| Crystal | Space group | Functional | m$_e$* [mₑ] |
|---|---|---|---|
| monoclinic GeZnO$_2$ | P2$_1$/m | rSCAN | 0.57 |